Calculated properties

Calculations on the exchange reaction BBr₃(g) + Si₂H₆(g) → BHBr₂(g) + SiH₃SiH₂Br(g) with ωB97X-D3(BJ) yield a ΔS of reaction at 1 bar and 298 K of 25.1 J/(mol K) and a ΔZPVE from reactants to products of 4.9 kJ mol⁻¹.

Calculations on a surface Ta atom (bonded to 5 N, and to O of the adsorbate; 0.1 Å below the adsorbate-free surface's top heavy atom; Ta-N 1.96 to 2.72 Å, Ta-adsorbate O 1.92 Å) beside reacted O3 (split into 3 × O (on Ta)) on clean, distorted cubic TaN(100) surface (surface concentration Γ = 0.65 nm⁻²) with r²SCAN ΔSCF on r²SCAN+rVV10 geometries (remark: its lab check passed, but had no case like this; the thin slab distorts; the surface is metastable, as it has a lower form; the slab is probably too thin, so it may be 0.4 eV off; its calibration, in a metal, may not carry over; other products may be lower) yield a Ta 4f7/2 BE (vs. EF, one-point calibration to experiment) of 24.34 eV.

Calculations on the reaction [C8H11O2Si]* + Mo(CO)6 → [C8H11O2Si]Mo(CO)5* + CO at a full inhibitor layer of trimethoxy(phenyl)silane (bound by SiPh(OMe)3 + H* → SiC8H11O2* + CH4O; 2.1 per nm²), less one molecule per cell, on amorphous SiO2 with 4.1 OH per nm² (1.45 nm² cell, gas at 10 Pa) with transition-state theory on r²SCAN+rVV10 (remark: not checked against measurements; one patch of a glass that a learned potential made; the reference layer relaxed to a lower form; the slab has a lower form; with estimated vibrations) yield a log10(r_net / s⁻¹) per site at 150 °C, competing reactions neglected of -11.9, a log10(r_net / s⁻¹) per site at 250 °C, competing reactions neglected of -9.7 and a log10(r_net / s⁻¹) per site at 350 °C, competing reactions neglected of -8.2.

With HSE06 on r²SCAN geometries, we obtain for a Ga atom (bonded to 4 O; 3.64 Å from the defect) at an O vacancy (charge 0; the missing O was bonded to 2 Ga and 2 Zn; nearest metals Ga at 1.4 Å, Ga at 1.6 Å, Zn at 2.1 Å, Zn at 2.6 Å and Ga at 3.4 Å) in amorphous Ga-Zn-O with Ga:Zn = 2:1 (remark: such values missed their lab check; a learned potential made the glass) a C_Q (e²qQ/h) of ⁷¹Ga of 18.1 MHz.

Calculations on an In atom (bonded to 5 O and 1 H; to 6 O without the defect; 1.92 Å from the defect) at an O vacancy holding two H (charge 0; as two H on metals; the missing O was bonded to 3 In and 1 Ga; nearest metals Ga at 1.8 Å, In at 2.3 Å, In at 2.7 Å, In at 2.7 Å and In at 3.4 Å) in amorphous In-Ga-Zn oxide (In:Ga:Zn = 3:1:1) with r2SCAN (remark: not checked against measurements; a learned potential made the glass; with the core hole its sign may differ) yield an initial-state chemical shift of the In 1s binding energy from its mean in the defect-free film of -0.22 eV and an initial-state contribution to the In 1s binding energy shift, referenced to the same atom with no defect present of 0.06 eV.

Calculations on an anatase cell of 12 TiO₂ units with Sc occupying 3 of the Ti sites and 1 of the interstitial sites (space group P1, fully optimized lattice, most stable atomic arrangement found, axes referred to ideal anatase with a ≤ b) with PBEsol (remark: not checked against measurements; includes local shifts around the defects) yield a polar displacement parallel to a averaged over titanium sites of 0.022 angstrom, an average Ti polar off-centering along b of 0.027 angstrom and a polar displacement parallel to c averaged over titanium sites of 0.006 angstrom.

Calculations on the gas-phase ligand exchange Ru(C2H5)Cp(CO)2 + SiH3N(CH3)2 → Ru(N(CH3)2)Cp(CO)2 + SiH3CH2CH3 with PBE0-D3(BJ)//ωB97X-D3(BJ) (remark: not checked against measurements) yield a molar reaction enthalpy ΔrH at T = 298 K of 68.5 kJ mol⁻¹.

With rev-vdW-DF2, we obtain for the reaction Ru(EtCp)2* → Ru(cyclo[C(CHCH3)CHCHCHCH])(EtCp)* + H* on Ru(0001) precovered with 1.3 (EtCp) per nm² (1.59 nm² cell) (remark: this method missed its lab check on clean surfaces' barriers; any barrier to entering the layer is left out) an apparent activation energy relative to the gas-phase reactant of -0.58 eV.

Calculations on an In atom (bonded to 5 O at 2.04 to 2.34 Å) in amorphous In-Zn-O with In:Zn = 1:1 (undefected host, quenched structure no. 3) with r²SCAN with semicore states (remark: such values missed their lab check, which had only other elements; a learned potential made the glass) yield a C_Q(¹¹⁵In) of -307 MHz.

Calculations on an In atom (with a share of the trapped electrons; neighbours O at 2.02, 2.20 and 2.24 Å; nearest metal In at 2.77 Å; 2.14 Å from the defect) at an O vacancy holding one H (charge -1; as H on metal; the missing O was bonded to 2 In and 1 Zn; nearest metals In at 2.1 Å, In at 2.1 Å, Zn at 2.2 Å, Zn at 2.7 Å and Zn at 3.6 Å) in a-InGaZnO₄ (low density, 4.75 g/cc) with HSE06 ΔSCF on r²SCAN geometries (remark: not checked against measurements; a learned potential made the glass; metals trap two of the electrons, and in HSE06 such forms are almost never as stable as charge +1; without the cell's charged background, about 0.2 eV higher per unit of positive charge) yield an In 3d core-level binding energy shift relative to the In average in the defect-free film of -0.01 eV.

Calculations on an intermediate of the gas-phase ligand exchange Mo(N(CH3)2)4 + BH3 → MoH(N(CH3)2)3 + BH2N(CH3)2 (S = 0, new bonds formed and old bonds not yet broken) with ωB97M-V//ωB97X-D3(BJ) (ωB97X-V for some structures) (remark: not checked against measurements) yield an enthalpy minus the summed enthalpies of the isolated reactants, all at 298 K of -197.0 kJ mol⁻¹.

Calculations on OH* + * → H* + O* on Al-terminated RuAl(100), with * a surface site with harmonic transition-state theory on RPBE//rev-vdW-DF2 yield a log10 of the forward rate constant in s⁻¹ at 200 °C of 3.4, a log10 of the forward rate constant in s⁻¹ at 300 °C of 5.0, a log10 of the forward rate constant in s⁻¹ at 400 °C of 6.2 and a log10 of the reverse reaction rate per site in s⁻¹ at unit coverages and 300 °C of 4.7.

With HISS, we obtain for Y on the Si site in beta-Si₃N₄ (total magnetic moment 1 μB for q = 0 and 0 μB for q = -1) (remark: from an extrapolated curve; such barriers missed their lab check, and real ones can be far lower) a hole capture barrier Eb (classical, CCD, initial charge state q = -1) of 0.01 eV.

With rev-vdW-DF2//r²SCAN+rVV10, we obtain for the reaction [C4H7O]* + Ru(EtCp)2 → EtCp* + [C4H7O]Ru(EtCp)* (Ru(EtCp)2 = bis(ethylcyclopentadienyl)ruthenium) at a full inhibitor layer of butanal (bound by butanal → C4H7O* + ½ H2; 6.1 per nm²), less one molecule per cell, on clean Co(0001) surface (slab cell with a surface area of 1.47 nm²) (remark: not checked against measurements; a structure isn't fully relaxed; from a constrained structure, not a true saddle; the reference layer relaxed to a lower form) a saddle-point energy relative to the isolated reactants of 5.74 eV and an activation barrier from the adsorbed state of 6.16 eV.

With r2SCAN, we obtain for an O atom (neighbours Ga at 1.82 Å (which has 4 O), Ga at 1.89 Å (3 O), Zn at 2.22 Å (4 O), Zn at 2.35 Å (4 O); 3.77 Å from the defect) at an O vacancy holding one H (charge 0; as H on metal; the missing O was bonded to 2 Ga and 1 Zn; nearest metals Ga at 1.9 Å, Ga at 2.0 Å, Ga at 2.5 Å, Zn at 2.5 Å and Zn at 3.1 Å) in amorphous Ga-Zn-O with Ga:Zn = 1:5 (remark: not checked against measurements; a learned potential made the glass; this form is never the stable one in HSE06) a ¹⁷O Fermi contact term of -20.7 MHz, a smallest-magnitude principal value of the ¹⁷O hyperfine tensor of -8.1 MHz, a principal value of A(¹⁷O) with the second-largest magnitude of -8.2 MHz and a largest-magnitude ¹⁷O A-tensor principal component of -45.8 MHz.

Calculations on Ga on the Al site in corundum (Al₂O₃) (charge state 0, orientational average) with r²SCAN + T-matrix and Boltzmann transport (remark: this method missed its lab check) yield a critical defect density nc for a 10% loss of lattice thermal conductivity (LTC) at 300 K of 6e+19 cm⁻³.

Calculations on the gas-phase dissociative electron attachment e⁻ + MoF5(NHtBu) → MoF5 + NHtBu⁻ with B2GP-PLYP-D3(BJ)//ωB97X-D3(BJ) (remark: not checked against measurements) yield a 0 K thermochemical limit for the reaction of 1.75 eV.

Calculations on O vacancy near the amorphous SiO₂/amorphous InGaZnO₄ interface (model 2) (5.3 Å into the amorphous SiO2 from interface 2, total charge +1, reaction: among the atoms of Si-H-Si, a step that breaks O-Si and Si-H and forms Si-Si and O-H) with HSE06 (remark: one path at one site in one model; a more direct path may be much lower; an end point may not be fully relaxed; may include a change elsewhere in the stack; more than one step, with one saddle converged; the path dips below its start; not checked against measurements) yield a forward reaction barrier of 2.74 eV.

Calculations on an O atom (bonded to 3 Ga at 1.82 to 1.91 Å) in amorphous In-Ga-O with In:Ga = 1:2 (undefected host, quenched structure no. 1) with r2SCAN (remark: such values missed their lab check; a learned potential made the glass) yield a C_Q (e²qQ/h) of ¹⁷O of 5.67 MHz and a quadrupole asymmetry parameter η of 0.26.

Calculations on Y on the Si site in 4H-SiC (4H polytype, charge 0, spin 1/2, on the quasi-cubic site of Si, about Cs symmetry, nucleus: Si with 4 C at 1.87 to 1.89 Å, 4.46 Å from the atom with the most spin, mean of 2 alike) with DD-PBE0 on HSE06 geometries (remark: rough, as it's sensitive to the k-mesh; the isotropic part lacks core polarization) yield an isotropic part of the ²⁹Si hyperfine tensor of -0.90 MHz and a ²⁹Si dipolar hyperfine coupling T (A∥ = a_iso + 2T) of -2.73 MHz.

With r²SCAN ΔSCF on r²SCAN+rVV10 geometries, we obtain for a surface Al atom (bonded to 3 N, and to C of the adsorbate; 0.1 Å below the adsorbate-free surface's top heavy atom) beside reacted SiMe3Cl (split into C3H9Si (on Al and N) and Cl (on Al)) on bare AlN(10-10) (coverage 1.08 per nm²) (remark: its lab check passed, but had no case like this; its calibration, in a metal, may not carry over; other products may be lower) an Al 2p3/2 core ionization energy (relative to the vacuum level of the surface with no adsorbate, calibrated using one experimental peak) of 78.17 eV.

Calculations on the gas-phase silylation Mo(N(CH3)2)4 + SiH4 → Mo(N(CH3)2)3(SiH3) + HN(CH3)2 with ωB97M-V//ωB97X-D3(BJ) (remark: not checked against measurements; a ground state's spin is unsure) yield a molar reaction enthalpy ΔrH at T = 298 K of 57.5 kJ mol⁻¹, a ΔG of reaction at 100 °C and 1 bar of 32.7 kJ mol⁻¹, a ΔG of reaction at 200 °C and 1 bar of 26.2 kJ mol⁻¹, a ΔG of reaction at 300 °C and 1 bar of 19.7 kJ mol⁻¹ and a ΔG of reaction at 400 °C and 1 bar of 13.2 kJ mol⁻¹.

Calculations on the gas-phase dissociative ionization e⁻ + MoCl2(PMe3)2 → MoCl2(PMe3)⁺ + PMe3 + 2 e⁻ with r²SCAN-D4//ωB97X-D3(BJ) (remark: not checked against measurements; a ground state's spin is unsure) yield a 0 K thermochemical limit for the reaction of 8.12 eV.

Calculations on an O interstitial in ferroelectric orthorhombic HfO₂ (charge +1, spin 1/2, about C1 symmetry, nucleus: Hf with 8 O at 2.04 to 2.30 Å, 2.19 Å from the atom with the most spin) with r²SCAN on HSE06 geometries (remark: this charge is never the stable one; the electron may be partly the host's own) yield an atomic spin population (Voronoi partitioning) of -0.007 electrons.